First-principles data

- PbLu2S4 in Pnma: r²SCAN+rVV10 volume 23.3 Å³/atom